Calculated properties

* C2 K2 Pd1 (P-3m1): PET-OMAD-S (machine-learned potential) shear modulus (Hill average) 15.64 GPa, Young's modulus (Hill average) 41.03 GPa, elastic constant C11 36.94 GPa, elastic constant C12 17.59 GPa, elastic constant C13 10.60 GPa, elastic constant C33 267.0 GPa
* Co2 In1 Ni1 (I4/mmm): SevenNet-0 (machine-learned potential) shear modulus (Hill average) 29.41 GPa, Young's modulus (Hill average) 82.78 GPa, elastic constant C11 169.3 GPa, elastic constant C12 154.4 GPa, elastic constant C13 128.7 GPa, elastic constant C33 178.4 GPa
* Ge1 O1 P2 Si1 (P21): SevenNet-l3i5 (machine-learned potential) shear modulus (Hill average) 21.07 GPa, Young's modulus (Hill average) 48.87 GPa, Poisson's ratio (Hill average) 0.160, longitudinal speed of sound in a polycrystal 4.006 km/s, transverse speed of sound in a polycrystal 2.550 km/s, elastic Debye temperature 316.7 K
* Ba1 F4 Pb1 (R-3m): SevenNet-l3i5 (machine-learned potential) shear modulus (Hill average) 23.85 GPa, Young's modulus (Hill average) 63.43 GPa, elastic constant C11 92.35 GPa, elastic constant C12 47.68 GPa, elastic constant C13 46.16 GPa, elastic constant C33 93.18 GPa
* Co1 Cu1 Pt2 (P-6m2): EAM (force field) shear modulus (Hill average) 47.39 GPa, Young's modulus (Hill average) 132.0 GPa, elastic constant C11 297.4 GPa, elastic constant C12 206.3 GPa, elastic constant C13 153.7 GPa, elastic constant C33 254.3 GPa
* Co1 F4 Mg1 (Cmmm): SevenNet-0 (machine-learned potential) shear modulus (Hill average) 28.65 GPa, Young's modulus (Hill average) 76.49 GPa
* Al2 O6 Sn1 Zn1 (P-3m1): SevenNet-l3i5+D3(BJ) (machine-learned potential) shear modulus (Hill average) 55.71 GPa, Young's modulus (Hill average) 142.2 GPa, elastic constant C11 286.9 GPa, elastic constant C12 125.3 GPa, elastic constant C13 69.14 GPa, elastic constant C33 81.08 GPa
* Al1 Ga1 N4 Sc2 (Imm2): PET-MAD-S 1.6 (machine-learned potential) shear modulus (Hill average) 156.6 GPa, Young's modulus (Hill average) 375.6 GPa, highest zone-centre vibration of the computed cell 773.4 cm⁻¹, energy relative to the P4/mmm order -23.51 meV/atom, Poisson's ratio (Hill average) 0.199, longitudinal speed of sound in a polycrystal 9.190 km/s
* cubic perovskite RbMgF3 (Pm-3m): LDA shear modulus (Hill average) 55.30 GPa, Young's modulus (Hill average) 137.5 GPa, elastic constant C11 162.6 GPa, elastic constant C12 52.40 GPa, elastic constant C44 55.44 GPa
* Cs2ClBr (R-3m): GGA-PBEsol shear modulus (Hill average) 6.17 GPa, Young's modulus (Hill average) 16.07 GPa, elastic constant C11 21.46 GPa, elastic constant C12 7.94 GPa, elastic constant C13 11.35 GPa
* La2RuTiO6 (Fm-3m): SevenNet-l3i5 (machine-learned potential) shear modulus (Hill average) 30.14 GPa, Young's modulus (Hill average) 85.90 GPa, elastic constant C11 306.3 GPa, elastic constant C12 133.1 GPa, elastic constant C44 12.07 GPa
* Co2 Ni1 Pt1 (Cmmm): EAM (force field) shear modulus (Hill average) 60.52 GPa, Young's modulus (Hill average) 164.6 GPa, Poisson's ratio (Hill average) 0.360, longitudinal speed of sound in a polycrystal 4.586 km/s, transverse speed of sound in a polycrystal 2.147 km/s, elastic Debye temperature 316.5 K